First-principles data

* trigonal Mg2Zn [P-3], (0001) surface: the study of adsorption in HSE06+D4 (starting from r²SCAN's structures) adsorption energy of Cl by HSE06+D4 -1.74 eV
* monoclinic Cu9Mg2GaSn4Te16 [P2]: r²SCAN+rVV10 formation energy -0.3 eV per atom
* YZr36Ni11N12 [Pmm2]: r²SCAN density 7.07 g/cm³, energy above competing phases 42 meV/atom, cohesive energy 6.28 eV/atom, states at Fermi level 0.53 per eV per atom
* Sc2ZrWRu4 [R-3m]: r²SCAN density 9.95 g/cm³, energy above competing phases 3 meV/atom, cohesive energy 6.41 eV/atom, states at Fermi level 0.12 per eV per atom